DFT results

Fe [Im-3m], pure shear stress on the (112) plane in the [-1-11] direction by PBEsol → minimum phonon frequency over q-points commensurate with a small supercell at a shear strain of 17.5% (excluding acoustic modes at Γ, imaginary given as negative) 4.19 THz
amorphous In-Ga-Zn oxide (In:Ga:Zn = 1:2:1), O atom (bonded to 2 In and 1 Ga at 1.82 to 2.10 Å), defect-free, quenched sample 2 by HSE06 on r2SCAN geometries (remark: such values missed their lab check; a learned potential made the glass) → ¹⁷O quadrupolar coupling constant C_Q 5.66 MHz
polar orthorhombic Hf0.5Zr0.5O2(111) thin film (space group Pca2_1) with aluminum (111) top and bottom electrodes shorted together, ordered alloy, 6 cation layers thick, Al (fcc) strained to the film's in-plane lattice, single-domain state, abrupt interfaces, polarization zero at cubic fluorite, layer 1 on the negative bound-charge side by r2SCAN+rVV10 (remark: not checked against measurements) → Fermi-level density of states of cation layer 1 0.061 per eV per cation, Fermi-level density of states of cation layer 2 0.0037 per eV per cation, Fermi-level density of states of cation layer 3 0.00030 per eV per cation, Fermi-level density of states of cation layer 4 0.00057 per eV per cation, Fermi-level density of states of cation layer 5 0.0099 per eV per cation, Fermi-level density of states of cation layer 6 0.17 per eV per cation
regular network Hf-O bond near the interface of a-In2O3 with an a-HfO2 overlayer, 2.0 Å into the amorphous HfO2 from interface 1, total charge 0, reaction: Hf-O + H2 → Hf-H + H-O by HISS (remark: one path at one site in one model; an end point may not be fully relaxed; more than one step, with one saddle converged; not checked against measurements) → energy barrier from the initial state to the transition state 1.09 eV